{"formula": "CH₂C(CH₂)CH₂O adsorbate on Ru(10-15)", "xc": "rev-vdW-DF2", "remark": "this method missed its lab check", "formation energy (against CH4(g), H2O(g) and H2(g)) [eV]": 2.31}
{"formula": "F-substituted InGaZnO₄ (R3m, 2.78% of the O sublattice, 1.4×10²¹ cm⁻³)", "case": "crystal with Ga and Zn in separate layers, periodic array of neutral dopants, site beside 1 Ga and 3 Zn, at the undoped r2SCAN lattice, site symmetry m, no spin-orbit coupling", "xc": "DFT-r2SCAN", "remark": "not checked against measurements; another form is close in energy, and other methods may prefer it", "shift of the valence band edge on doping (aligned at the host's cores) [eV]": -0.109, "spectral weight kept by the valence band edge [%]": 85, "share of the valence band edge on F [%]": 0.4, "shift of the conduction band edge on doping (aligned at the host's cores) [eV]": -0.083, "spectral weight kept by the conduction band edge [%]": 99, "share of the conduction band edge on F [%]": 0.4}
{"formula": "the reaction Rh(PF3)4* → Rh(PF3)3* + PF3* on Si-terminated MnP-type RhSi(011) (axes b < a < c)", "xc": "RPBE//rev-vdW-DF2", "remark": "no saddle, as the path falls straight to the products; the top lies below the separated reactants or products", "energy of the proposed path's top above the adsorbed reactant [eV]": -0.02}
{"formula": "saddle point of the gas-phase MoCl₅ + HN(CH₃)₂ → Mo(N(CH₃)₂)Cl₄ + HCl protolysis step", "case": "doublet path", "xc": "ωB97X-D3(BJ)", "H-Cl distance (forming bond) [Å]": 1.43, "H-Cl Mayer bond order (forming bond)": 0.68}
{"formula": "5-layer stack of BN in Ab Ca Ac Cb Bc stacking", "case": "sites lettered from the bottom, anions in capitals", "xc": "r2SCAN+rVV10", "remark": "not checked against measurements", "conduction band minimum relative to the vacuum above (at M) [eV]": -1.172, "share of the conduction band minimum on layer 1 from the bottom [%]": 2, "share of the conduction band minimum on layer 2 from the bottom [%]": 9, "share of the conduction band minimum on layer 3 from the bottom [%]": 26, "share of the conduction band minimum on layer 4 from the bottom [%]": 41, "share of the conduction band minimum on layer 5 from the bottom [%]": 23}
{"formula": "AlH₂ adsorbate on Rh(111)", "xc": "optB88-vdW//rev-vdW-DF2", "remark": "the same calculation in rev-vdW-DF2 missed its lab check; a bond is so stretched that an adsorbate may be little more than its pieces", "formation energy (against Al(s) and H2(g)) [eV]": -1.96}
{"formula": "YCl(NCO)⁻ formation by electron attachment to gas-phase YCl₂(NCO) with loss of a neutral chlorine atom", "xc": "PBE0-D3(BJ)//ωB97X-D3(BJ)", "remark": "not checked against measurements", "thermochemical threshold energy at 0 K [eV]": 3.82}
{"formula": "m-ZrO₂", "case": "Cu dopant on a Zr site, charge +2, spin 3/2, about C1 symmetry, nucleus: Zr with 7 O at 2.04 to 2.36 Å, 2.36 Å from the atom with the most spin", "xc": "r2SCAN on HSE06 geometries", "remark": "hardly checked against measurements for such a metal; a lower, rearranged state exists; the ground state is unsure; the isotropic part lacks core polarization; in a test radical the isotropic part was over 25% off the all-electron value", "axial ⁹¹Zr hyperfine coupling b (A∥ = a + 2b) [MHz]": -0.19}
{"formula": "wurtzite BeO", "case": "diffusion of interstitial C, path: the lowest for long-range travel, charge -2", "xc": "DFT-PBEsol", "remark": "a rival form or path lies close; not checked against measurements", "lowest principal value of the saddle's elastic dipole less the ground state's orientation average (positive if it expands the crystal) [eV]": -9.9, "middle principal value of the saddle's elastic dipole less the ground state's orientation average (positive if it expands the crystal) [eV]": 1.1, "highest principal value of the saddle's elastic dipole less the ground state's orientation average (positive if it expands the crystal) [eV]": 12.2}
{"formula": "gas-phase abstraction TiCpCl3 + SiH3 → TiCpCl2 + SiH3Cl", "xc": "ωB97M-V//ωB97X-D3(BJ)", "Eckart tunneling factor at the highest transition state (100 °C)": 1, "Eckart tunneling factor at the highest transition state (200 °C)": 1, "Eckart tunneling factor at the highest transition state (300 °C)": 1, "Eckart tunneling factor at the highest transition state (400 °C)": 1}
{"formula": "amorphous 1:1:4 indium-gallium-zinc oxide", "case": "Zn atom (with a share of the trapped electrons; neighbours O at 1.97, 2.09 and 2.11 Å; nearest metal Zn at 2.42 Å; 1.53 Å from the defect) at an O vacancy holding one H (charge -1; as H on metal; the missing O was bonded to 4 Zn; nearest metals Zn at 1.5 Å, Zn at 1.7 Å, In at 2.1 Å, Zn at 2.7 Å and Zn at 3.3 Å)", "xc": "DFT-r2SCAN", "remark": "not checked against measurements; a learned potential made the glass; it may ionize in a larger cell; metals trap two of the electrons, and in HSE06 such forms are almost never as stable as charge +1; without the cell's charged background, about 0.2 eV higher per unit of positive charge; with the core hole its sign may differ", "initial-state Zn 1s binding-energy shift (relative to its element's mean in the defect-free film) [eV]": 0.44, "initial-state Zn 1s binding-energy shift (relative to the same atom without the defect) [eV]": 0.24}
{"formula": "surface reaction SiClN(C(CH₃)(NCH(CH₃)₂))(CH(CH₃)₂)(ads) → iPr-AMD(ads) + SiCl(ads) on δ-Ni₂Si(100) with Ni termination (lattice parameters b < a < c)", "case": "iPr-amd: N,N'-diisopropylacetamidinate", "xc": "harmonic transition-state theory on rev-vdW-DF2", "remark": "this method missed its lab check on barriers", "log10 of the forward rate constant in s⁻¹ (200 °C)": 5.5, "log10 of the forward rate constant in s⁻¹ (300 °C)": 6.7, "log10 of the forward rate constant in s⁻¹ (400 °C)": 7.6, "log10 of the backward rate constant in s⁻¹ (300 °C, per site at unit coverages)": 7.6}
{"formula": "Y-doped wurtzite AlN with Y on 8.33% of cation sites, confined to alternate (0001) planes", "case": "stress-free, Al44Y4N48 cell, single domain", "xc": "r2SCAN+rVV10", "remark": "not checked against measurements", "elastic constant C11 [GPa]": 358, "elastic constant C12 [GPa]": 141, "elastic constant C13 [GPa]": 113, "elastic constant C33 [GPa]": 342, "elastic constant C44 [GPa]": 107}
{"formula": "the reaction CuI* + BH2* → Cu* + BH2I* on Cu(111)", "xc": "rev-vdW-DF2", "remark": "this method missed its lab check; no saddle was found on the path; a reactant or product has no intact minimum", "energy of the proposed path's top above the separately adsorbed reactants [eV]": 0.23}
{"formula": "O⁺ loss from the rearranged gas-phase MoO₂H₂⁺ ion to give Mo(O)H₂", "xc": "ωB97M-V//ωB97X-D3(BJ)", "remark": "not checked against measurements", "dissociation energy at 0 K [eV]": 11.61}
{"formula": "gas-phase reaction MoCl6 → MoCl5 + Cl", "xc": "a collision-limit estimate on r2SCAN-D4//PBE0-D3(BJ)", "remark": "not checked against measurements", "log10 of an upper bound on the high-pressure rate constant in s⁻¹ (200 °C)": -0.5, "log10 of an upper bound on the high-pressure rate constant in s⁻¹ (300 °C)": 2.7, "log10 of an upper bound on the high-pressure rate constant in s⁻¹ (400 °C)": 4.9}
{"formula": "single Ir adatom at an Sn-substituted A-type step of Ir(111), with every second edge atom replaced by Sn", "xc": "r2SCAN+rVV10", "remark": "the adatom is metastable, as it's lower once it enters or rearranges the surface; the added element's arrangement is assumed", "distance to the nearest Ir atom (at the step's foot) [Å]": 2.52, "Bader charge (at the step's foot) [e]": -0.20, "magnitude of its Hirshfeld spin moment (at the step's foot) [μB]": 0.00}
{"formula": "gaseous [InH2(OiPr)]2", "xc": "PBE0-D3(BJ)", "In-H distance (centre to ligand) [Å]": 1.717, "In-O distance (centre to ligand) [Å]": 2.157, "intrinsic atomic orbital charge on the central In [e]": 0.77, "Bader charge on the central In [e]": 1.39, "distance between the two central atoms [Å]": 3.344}
{"formula": "wurtzite Zn₀.₆₇Mg₀.₃₃O doped with La (8.33% of cation sites), charge-compensated by cation vacancies (4.17% of cation sites)", "case": "stress-free, one quasi-random Zn26Mg16La4O48 cell", "xc": "r2SCAN+rVV10", "volume per cation site [Å³]": 24.21, "c/a ratio": 1.593, "mean internal parameter u": 0.3864}
{"formula": "gas-phase reaction e + SiF₂(NCO) → SiF(NCO) + F⁺ + 2e", "xc": "r2SCAN-D4//ωB97X-D3(BJ)", "remark": "not checked against measurements", "thermochemical threshold energy at 0 K [eV]": 22.44}
{"formula": "gas-phase dissociation HfCl(NMe2)2 → HfCl(NMe2) + NMe2", "xc": "r2SCAN-D4//ωB97X-D3(BJ)", "remark": "not checked against measurements; the spin-orbit correction may lower a closed shell slightly too much", "bond dissociation energy at 0 K [eV]": 3.95}
{"formula": "amorphous 1:3:2 indium-gallium-zinc oxide", "case": "O atom (of a hydroxyl; neighbours Ga at 1.96 Å (which has 4 O), Zn at 1.99 Å (4 O), Zn at 2.14 Å (4 O); H at 1.017 Å; 1.02 Å from the defect) at interstitial H (charge -1; as a hydroxyl; nearest metals Ga at 2.4 Å, Zn at 2.5 Å, Zn at 2.5 Å, Zn at 2.7 Å and Ga at 2.7 Å)", "xc": "LAK ΔSCF on r2SCAN geometries", "remark": "a learned potential made the glass; metals trap two of the electrons, and in HSE06 such forms are almost never as stable as charge +1; includes a lasting rearrangement of the glass; without the cell's charged background, about 0.2 eV higher per unit of positive charge", "core-level O 1s binding-energy shift (relative to its element's mean in the defect-free film) [eV]": 1.72}
{"formula": "amorphous 3:1:1 indium-gallium-zinc oxide", "case": "O atom (bonded to 3 In and 1 Ga; 2.98 Å from the defect) at an O vacancy holding two H (charge 0; as two H on metals; the missing O was bonded to 2 In and 2 Zn; nearest metals Zn at 1.9 Å, In at 2.2 Å, Zn at 2.5 Å, In at 2.5 Å and Zn at 3.0 Å)", "xc": "DFT-r2SCAN", "remark": "such values missed their lab check; a learned potential made the glass", "quadrupole coupling C_Q of ¹⁷O [MHz]": -1.52, "field-gradient asymmetry η": 0.64}
{"formula": "gas-phase dissociative electron attachment e⁻ + Mo(NtBu)2H2 → Mo(NtBu)H2⁻ + NtBu", "xc": "ωB97M-V//ωB97X-D3(BJ)", "remark": "not checked against measurements; the double hybrid and the other functionals disagree", "thermochemical threshold energy at 0 K [eV]": 3.80}